According to r²SCAN, K2O in Pnma, no. 62 has a magnetization M of 0.00 μ_B/atom.
At the r²SCAN+rVV10 level, PrBi2O4Br in P4/mmm, no. 123 (remark: 4f moments left out) shows a magnetization M of 0.00 μ_B/atom.
According to r²SCAN+U, Rb2LiCoF6 in Fm-3m has a magnetization M of 0.00 μ_B/atom.
At the r²SCAN level, Rb3NaCoH6 in R-3m shows a magnetization M of 0.00 μ_B/atom.
At the PBE level, BaAs in P41212 shows a magnetization M of 0.00 μ_B/atom.
At the r²SCAN level, Lu5Ge3 in P63/mcm, no. 193 shows a magnetization M of 0.00 μ_B/atom.
At the HSE06+D3 level, Mg3Se5I4 in C2, no. 5 shows a magnetization M of 0.00 μ_B/atom.
At the r²SCAN level, CsAu3Sb2 in R-3m, no. 166 shows a magnetization M of 0.00 μ_B/atom.